First-principles data

1. gold: r2SCAN density of states within about 0.2 eV of the Fermi level 0.272 states/eV per atom, mean Fermi velocity 14.20 10⁵ m/s, shear modulus (Hill average) 20.03 GPa, Young's modulus (Hill average) 57.59 GPa, elastic constant C11 169.6 GPa, elastic constant C12 146.3 GPa; vs experimental value: shear modulus 28 GPa (hard), Young's modulus 78 GPa (fcc), C11 186 GPa (fcc, single crystal, 298 K), C12 157 GPa (fcc)
2. ReZnSr2O6 [Fm-3m]: PBEsol density of states within about 0.2 eV of the Fermi level 0.432 states/eV per atom, spin polarisation near the Fermi level 79.15 %, largest spin moment on one atom 0.654 μB
3. WTi2Ge6 [C222], (001) in-plane biaxial strain of +1.5%: PBEsol density of states within about 0.2 eV of the Fermi level 0.321 states/eV per atom, energy relative to the unstrained cell 6.591 meV/atom, mean in-plane stress, positive in tension 4.595 GPa
4. BaNbS3 [P63/mmc]: r2SCAN+D3(BJ)-ATM density of states within about 0.2 eV of the Fermi level 0.277 states/eV per atom
5. TiW3 [R-3m]: PBEsol density of states within about 0.2 eV of the Fermi level 0.852 states/eV per atom, mean Fermi velocity 4.894 10⁵ m/s, Drude plasma energy (in the basal plane) 6.484 eV, resistivity times mean free path, ρλ (mean over directions) 6.549 10⁻¹⁶ Ω m², resistivity times mean free path, ρλ (in the basal plane) 7.273 10⁻¹⁶ Ω m², resistivity times mean free path, ρλ (along c) 5.463 10⁻¹⁶ Ω m²
6. NbTi4N5 [C2/m], (010) in-plane biaxial strain of +1%: r2SCAN density of states within about 0.2 eV of the Fermi level 0.423 states/eV per atom, energy relative to the unstrained cell 3.176 meV/atom, mean in-plane stress, positive in tension 5.552 GPa
7. NiCo2Fe3 [P-3m1]: PBEsol density of states within about 0.2 eV of the Fermi level 1.218 states/eV per atom, spin polarisation near the Fermi level -76.46 %, largest spin moment on one atom 2.659 μB
8. HP-SnPtLa: PBEsol density of states within about 0.2 eV of the Fermi level 0.294 states/eV per atom
9. SnSb2S2Te2 [I-4m2]: AM05 density of states within about 0.2 eV of the Fermi level 0.385 states/eV per atom
10. ordered PdGe0.5Si0.5 [Pmn21], -0.75% [001] uniaxial strain: r2SCAN density of states within about 0.2 eV of the Fermi level 0.228 states/eV per atom
11. CoPtSi2 [Pmc21], +1.2% [100] uniaxial strain: LDA density of states within about 0.2 eV of the Fermi level 0.216 states/eV per atom, energy relative to the unstrained cell 0.645 meV/atom, uniaxial stress, positive in tension 1.744 GPa
12. SnAgCoSb [Pmn21]: AM05 density of states within about 0.2 eV of the Fermi level 0.663 states/eV per atom, spin polarisation near the Fermi level -17.35 %, largest spin moment on one atom 0.307 μB
13. ReSeTe [P63mc]: r2SCAN density of states within about 0.2 eV of the Fermi level 0.783 states/eV per atom
14. PtSeTe [P3m1]: PBEsol density of states within about 0.2 eV of the Fermi level 0.346 states/eV per atom, mean Fermi velocity 5.124 10⁵ m/s
15. Mg3HgAg2Y3 [Amm2]: PBEsol density of states within about 0.2 eV of the Fermi level 1.014 states/eV per atom
16. MoTiPdSe6, ultrathin sheet, strained -1.2% along both in-plane axes: PBE (remark: doubtful) density of states within about 0.2 eV of the Fermi level 0.179 states/eV per atom
17. CrB-type CaSi [Cmcm], -1% uniaxial strain along [010]: AM05 density of states within about 0.2 eV of the Fermi level 0.454 states/eV per atom, mean Fermi velocity 3.636 10⁵ m/s
18. Zr3N2 [R-3m]: PBE density of states within about 0.2 eV of the Fermi level 0.534 states/eV per atom
19. Hf4Al3 [P6/mmm]: PBE density of states within about 0.2 eV of the Fermi level 0.418 states/eV per atom
20. Cu4AgNi [R-3m]: vdW-DF-cx (remark: doubtful: it relaxed to a cell whose proportions differ from the given one's by over 8%) density of states within about 0.2 eV of the Fermi level 0.471 states/eV per atom
21. NbTiGe2 [Cmmm]: PBE density of states within about 0.2 eV of the Fermi level 0.523 states/eV per atom
22. AlRu3 [Fm-3m]: PBE density of states within about 0.2 eV of the Fermi level 1.251 states/eV per atom, mean Fermi velocity 1.789 10⁵ m/s
23. Mo2WTa [Cmm2]: PBE density of states within about 0.2 eV of the Fermi level 0.433 states/eV per atom, mean Fermi velocity 7.072 10⁵ m/s
24. NiPdGe2 [Pmc21], -2.25% [010] uniaxial strain: r2SCAN density of states within about 0.2 eV of the Fermi level 0.231 states/eV per atom